First-principles data

PBE gives Zn₂MgSe₃ in P3m1 an average electron effective mass of 0.13 m0.

PBE+D3(BJ) predicts that W3MoSe8 in Imm2 (+0.5% biaxial strain in the (001) plane) (remark: doubtful) has an average electron effective mass of 0.49 m0.